DFT results

1. KLiSnAs2 (C2/m): r2SCAN+rVV10 electron mass (along b) 0.067 m_e, electron mass (at 10° from [101]) 0.18 m_e, electron mass (at 9° from [10−1]) 0.36 m_e
2. RbLi2PSe4 (No. 121): r2SCAN+rVV10 electron mass (in the ab plane) 0.63 m_e, electron mass (along c) 0.49 m_e
3. NaGdAs2O7 (No. 5): r²SCAN electron mass (at 4° from [10−1]) 0.43 m_e, electron mass (at 24° from [101]) 0.55 m_e, electron mass (along b) 0.60 m_e
4. RbCaP3O9 (P-6c2): r²SCAN electron mass (in the ab plane) 0.53 m_e, electron mass (along c) 0.57 m_e
5. Mg2TiO2(BO3) (No. 55): r2SCAN+U electron mass (along c) 1.1 m_e
6. Na2Li2SeS (P4mm): r²SCAN electron mass (in the ab plane) 0.33 m_e, electron mass (along c) 0.29 m_e
7. Tl3Tm2ScTe6 (No. 12): r2SCAN+rVV10 electron mass (along a) 0.45 m_e, electron mass (along b) 0.52 m_e, electron mass (normal to the ab plane) 10 m_e
8. Mn3TeO8 (No. 36): r2SCAN+U electron mass (along c) 4.5 m_e, electron mass (along b) 6.8 m_e, electron mass (along a) 8.6 m_e